Computed values

r2SCAN+rVV10 run on Pt(MeCp)Me3 adsorbed on hydroxylated wurtzite ZnO(10-10), with 3.0 terminal OH, 3.0 bridging OH and 3.0 H2O per nm², coverage 0.75 × 10¹⁴ cm⁻², molecular state finished: shortest nonbonded H···H distance between adsorbate and surface = 2.09 Å
r2SCAN+rVV10//rev-vdW-DF2 run on O2 dissociation (O2* → 2 O*) on Ru(0001) with 1.9 preadsorbed acac ligands per nm², 1.59 nm² cell, acac: acetylacetonate (remark: the same calculation in rev-vdW-DF2 missed its lab check on clean surfaces' barriers; any barrier to entering the layer is left out; no saddle, as the path falls straight to the products) finished: E_max(proposed path) − E(gas-phase reactant) = -2.19 eV
HSE06 run on monoclinic O2Zr [P21/c, #14], Sn(Zr), charge +1, spin 1/2, about C1 symmetry, nucleus: O with 1 Sn at 2.17 Å and 2 Zr at 2.22 to 2.27 Å, with the most spin finished: isotropic part of the ¹⁷O hyperfine tensor = -47.1 MHz, anisotropic ¹⁷O hyperfine coupling constant b (A∥ = a + 2b) = -121 MHz, ¹⁷O quadrupolar coupling constant CQ = -13.4 MHz, EFG asymmetry parameter η = 0.36, spin density integrated over the atom's Voronoi cell = 0.820 electrons, site-projected net spin of s character (PAW sphere) = 0.012 electrons
r2SCAN molecular dynamics run on initially adsorbate-free TiN(100) slab with O added at an areal density of 2.8 nm⁻², recoil ejection of O from the surface, 0.71 nm² slab at 0 K, outermost O launched along the outward normal, 1 bond to substrate Ti (remark: not checked against measurements; from the kinematics of one elastic head-on hit from behind, so not a sputtering threshold) finished: minimum He ion energy needed to transfer the threshold recoil energy = 12.4 eV, minimum Ne ion energy needed to transfer the threshold recoil energy = 8.04 eV, minimum Ar ion energy needed to transfer the threshold recoil energy = 9.71 eV, minimum Kr ion energy needed to transfer the threshold recoil energy = 14.7 eV, minimum Xe ion energy needed to transfer the threshold recoil energy = 20.5 eV, electron beam energy at the knock-on threshold = 54.9 keV
r2SCAN+rVV10 run on a-Si3N4 with 4.3 NH2/nm² and 4.3 NH/nm², reaction Mo(CO)6 → MoC6O6(NH2)* (in which the surface's Si-N bond parts, with what it took from the surface in brackets) at a full inhibitor layer of hexafluoroacetylacetone (enol) (bound by Hhfac + NH2* → C5HO2F6* + NH3; 1.7 per nm²), less one molecule per cell,, surface cell area 1.16 nm² (remark: one patch of a glass that a learned potential made; the slab has a lower form) finished: O–Si distance of the forming or breaking bond in the activated complex = 2.24 Å, C–N distance of the forming or breaking bond in the activated complex = 1.49 Å, Si–N distance of the forming or breaking bond in the activated complex = 1.99 Å
B2GP-PLYP-D3(BJ)//ωB97X-D3(BJ) run on dissociative electron ionisation of an isolated SnBrI2 molecule giving neutral SnBrI, I⁺ and 2 outgoing electrons (remark: not checked against measurements) finished: thermochemical threshold Eth(0 K) = 11.22 eV
ωB97M-V without VV10//ωB97X-D3(BJ) run on gaseous V(OMe)3, name: trimethoxovanadium (remark: not checked against measurements) finished: electronic contribution to the mean static polarizability = 13.6 Å^3
r2SCAN + Boltzmann transport with a constant mean free path run on cubic AuSb2 [Pa-3, #205], after r2SCAN structural relaxation (remark: this method missed its lab check; the bands' parts of the mean Hall coefficient nearly cancel, so unequal scattering could change even its sign) finished: low-field Hall coefficient R0 at T = 295 K = -1.06 ×10⁻¹⁰ m³/C
ωB97M-V//ωB97X-D3(BJ) run on reaction Ni(CO)3(N2)(g) + e⁻ → Ni(CO)2(N2)⁻(g) + CO⁺(g) + e⁻ (remark: not checked against measurements; the double hybrid and the other functionals disagree) finished: thermochemical threshold Eth(0 K) = 14.59 eV
scalar-relativistic Hartree-Fock run on isolated P⁰–Zn⁰ atom pair, lowest-energy state found, with respect to the isolated atoms (remark: not checked against measurements) finished: interaction energy ΔE_int at 1.8 Å = 2.996 eV, interaction energy ΔE_int at 2 Å = 1.085 eV, interaction energy ΔE_int at 2.2 Å = 0.317 eV
r2SCAN run on cubic AlAs [F-43m, #216], extrinsic (extra-plane) stacking fault on (111) (remark: not checked against measurements) finished: planar fault energy = 24.5 mJ/m², unrelaxed fault energy = 25.4 mJ/m²
PBEsol run on perovskite CaTiO3:Mg,Ta (1 Mg_Ti + 2 Ta_Ti per 8 f.u.), lowest-energy configuration found, zero stress, space group P1 (remark: not checked against measurements) finished: min. optical phonon freq. at Γ (40 atoms/cell, no NAC) = 74 cm^-1, Gamma-point frequency of the top optical branch (40-atom cell, nonanalytic term omitted) = 825 cm^-1
r2SCAN+rVV10 on rescaled r2SCAN geometries run on cubic CHf [Fm-3m, #225], one H atom captured by the C monovacancy (remark: not checked against measurements) finished: log10 of the vacancy concentration per host atom required to trap 50% of the H at 100 °C = -25.4, log10 of the vacancy concentration per host atom required to trap 50% of the H at 400 °C = -14.0, log10 of the vacancy concentration per host atom required to trap 50% of the H at 800 °C = -8.8
HSE06 run on diamond cubic Si, Sn(Si)–V(Si) complex, charge 0, spin 1, about D3d symmetry, nucleus: Sn with 6 Si at 2.86 Å, part of the defect, 2.86 Å from the atom with the most spin (remark: the ground state is unsure) finished: spin density integrated over the atom's Voronoi cell = -0.027 electrons, site-projected net spin of s character (PAW sphere) = -0.025 electrons, p-orbital spin population in the atom's PAW sphere = -0.064 electrons, Nd↑ − Nd↓ in the atom's PAW sphere = 0.053 electrons, Nf↑ − Nf↓ in the atom's PAW sphere = 0.001 electrons
PBE0-D3(BJ)//ωB97X-D3(BJ) run on the gas-phase dissociative electron attachment e⁻ + ZrCl3(SMe) → ZrCl2(SMe) + Cl⁻ (remark: not checked against measurements) finished: thermochemical threshold Eth(0 K) = 1.44 eV
r2SCAN (VASP) run on hexagonal CSi [P63mc, #186], Ga_Si at a triple Shockley stacking fault (3SSF) of type (5,3) on (0001), 4H polytype, Zhdanov stacking sequence running towards the silicon face, in the -1 charge state finished: Bader charge of Ga at the site nearest the fault plane = 1.3 e, minimum Ga–C separation for the site nearest the fault plane = 1.993 Å, off-center displacement of Ga at the site closest to the fault plane = 0.00 Å, Bader charge on Ga in the bulk-like region far from the fault = 1.3 e, shortest Ga–C bond length far from the fault = 1.995 Å, Ga off-site displacement (far from the fault plane) = 0.00 Å
transition-state theory with Eckart tunneling on ωB97M-V//ωB97X-D3(BJ) run on the gas-phase reaction MoO2Br2 + SiH(OSiH3)3 → Mo(OSi(OSiH3)3)(OH)Br2, second reactant: a molecular model of a hydride; surface modeled: silica (remark: not checked against measurements; needs a change of spin, so may be far slower) finished: decadic logarithm of the infinite-pressure rate coefficient in cm³ s⁻¹ molecule⁻¹ for the singlet route at 100 °C = -41.6, decadic logarithm of the infinite-pressure rate coefficient in cm³ s⁻¹ molecule⁻¹ for the singlet route at 200 °C = -36.3, decadic logarithm of the infinite-pressure rate coefficient in cm³ s⁻¹ molecule⁻¹ for the singlet route at 300 °C = -32.7, decadic logarithm of the infinite-pressure rate coefficient in cm³ s⁻¹ molecule⁻¹ for the singlet route at 400 °C = -30.2
transition-state theory on HSE06-D3(BJ)//r2SCAN+rVV10 run on unpassivated MgO(100) surface, etch step NF3(g) → F (on 1 Mg) + NF2 (on 3 Mg and 1 O) (NF3 breaking its N-F bond), cell area 1.41 nm² (remark: not checked against measurements) finished: log base 10 of the number of barrier crossings per second per open site from the gas at 25 °C and 1 Torr = -19.3, log base 10 of the number of barrier crossings per second per open site from the gas at 250 °C and 1 Torr = -10.0, log base 10 of the number of barrier crossings per second per open site from the gas at 600 °C and 1 Torr = -4.9, log10 of the rate constant in s⁻¹ for reaction from the adsorbed state at 25 °C = -12.4, log10 of the rate constant in s⁻¹ for reaction from the adsorbed state at 250 °C = -1.5, log10 of the rate constant in s⁻¹ for reaction from the adsorbed state at 600 °C = 4.3
rev-vdW-DF2 run on cubic Hf3N4 finished: phonon cutoff frequency ν_max, excluding LO–TO splitting = 706 cm^-1, zero-point energy = 0.066 eV per atom, lattice vibrational entropy at T = 298 K per mol of formula units = 140.8 J/(mol K)
r2SCAN with semicore states run on amorphous InGaZnO4 cooled from the melt at 3 K/ps, O atom (bonded to 3 In and 1 Ga at 1.84 to 2.19 Å), defect-free, melt-quenched sample 3 (remark: such values missed their lab check; a learned potential made the glass) finished: electric quadrupole coupling constant C_Q of the O-17 nucleus = 1.91 MHz
LC-ωPBE-D3(BJ)/SMD//B3LYP-D4 run on aqueous Si(OH)F2-CH2SiH3 + OH⁻ reaction (Si-C bond broken, SiC or SiCO cluster model), 3 extra explicit H2O, [etchant] = 1 M, associative pathway (remark: this method missed its lab check) finished: G_rel of the reactant complex (RC) at 25 °C, with the infinitely separated reactants set to zero = -23.9 kJ mol⁻¹, Gibbs free energy of the first transition state (Si-O bond formation and 2 H transfers) relative to the separated reactants at 25 °C = 34.4 kJ mol⁻¹, free energy of the adduct intermediate relative to the isolated reactants at 25 °C = -31.3 kJ mol⁻¹, free energy of the second transition state (Si–C bond breaking and hydrogen transfer) relative to the isolated reactants at 25 °C = 105.7 kJ mol⁻¹, G(product complex) − G(separated reactants) at 25 °C = -105.0 kJ mol⁻¹
HSE06 on r2SCAN+rVV10 geometries run on non-polar orthorhombic (Pbcn) Hf0.5Zr0.5O2 with Co on 3.12% of the cation sites and compensating vacancies on 1.56% of the O sites, stress-free, one quasi-random Zr16Hf15CoO63 cell (remark: not checked against measurements) finished: ΔE relative to the polar Pca2_1 phase = 56.8 meV per formula unit
HSE06-D3(BJ)//r2SCAN+rVV10 run on amorphous HfO2 with 6.7 OH per nm², reaction OH* + CF3COOH → O2CCF3* + H2O, 1.19 nm² cell (remark: not checked against measurements; one patch of a glass that a learned potential made) finished: ΔE_rxn (separated reactants → adsorbed products) = -1.56 eV, reaction energy including product desorption, relative to the separated reactants = -0.88 eV, desorption energy of the gaseous by-product = 0.69 eV
rev-vdW-DF2 run on hydroxylated α-cristobalite SiO2(101) with 4.9 OH/nm² as single silanols, ordered monolayer of the aminosilane C16H34F3NSi (O-H* + R-SiMe2(NMe2) → O-SiMe2R* + HNMe2, R = 12,12,12-trifluorododecyl), grafting density 2.45 molecules/nm², 2 per simulation cell (remark: not checked against measurements) finished: grafting energy per molecule from the vapour onto the ungrafted surface (favourable when negative) = -1.66 eV, reaction energy per unit area relative to the uncoated surface and gas-phase molecules (negative = favorable) = -4.1 eV/nm²